r2SCAN gives Sc$_{4}$Ir$_{7}$Ge$_{6}$ (Im$\bar{3}$m) (remark: without LO-TO splitting) an ω$_{max}$(Γ) of 270 cm^-1.
r2SCAN + SOC gives holes in LaInSe2 (Amm2) (remark: The undoped crystal's own electrons and holes change the coefficient by 10 μV/K or more up to 10¹⁸ per cm³ at 300 K, up to 10¹⁹ at 600 K and up to 10²⁰ at 900 K, and the second set's often at heavier doping and lower temperature too. Those values hang on the gap, and on giving electrons and holes the same relaxation time. r2SCAN usually makes a gap too narrow. HSE06 gives these bands a gap of 0.32 eV) a (S²σ/τ)_max at T = 300 K of 5.1 ×10¹⁰ W/(m K² s), a (S²σ/τ)_max at T = 600 K of 19 ×10¹⁰ W/(m K² s) and a (S²σ/τ)_max at T = 900 K of 39 ×10¹⁰ W/(m K² s).
r2SCAN+U gives columbite MnNb$_{2}$O$_{6}$ (at T = 600 K) a phonon thermal conductivity along the a axis of 2.5 W m⁻¹ K⁻¹, a lattice thermal conductivity along [010] of 2.5 W m⁻¹ K⁻¹ and a lattice part of the thermal conductivity along c of 3.9 W m⁻¹ K⁻¹.
r2SCAN predicts that paradamite (Zn$_{2}$(AsO$_{4}$)(OH)) has a frequency of the strongest IR mode of 790 cm^-1, an I$_{IR}$ of the strongest band of 631 km/mol, a total integrated IR intensity of 4586 km/mol and a highest polar LO phonon frequency of 3602 cm^-1.
r2SCAN+U predicts that Ni$_{2}$PdF$_{6}$ (P$\bar{3}$1m) has a one-dimensional r.m.s. amplitude of vibration of nickel atoms at 0 K of 0.041 angstrom, a one-dimensional r.m.s. amplitude of vibration of palladium atoms at 0 K of 0.035 angstrom and a one-dimensional r.m.s. amplitude of vibration of fluorine atoms at 0 K of 0.060 angstrom.
r2SCAN+rVV10 predicts that NiMnS$_{4}$ (C2/m) (remark: may be too low, without LO-TO splitting) has a highest phonon frequency ω$_{max}$ of 383 cm^-1.
r2SCAN + SOC predicts that MgCdZn$_{2}$O$_{4}$ (I$\bar{4}$2m) has a S (undoped, τ ∝ 1/DOS, 900 K) of -720 uV/K.
r2SCAN + SOC predicts that conduction-band electrons in sodium bromate (P2_13, cubic) has a (S²σ/τ)_max at T = 300 K of 14 ×10¹⁰ W/(m K² s), a (S²σ/τ)_max at T = 600 K of 16 ×10¹⁰ W/(m K² s) and a (S²σ/τ)_max at T = 900 K of 16 ×10¹⁰ W/(m K² s).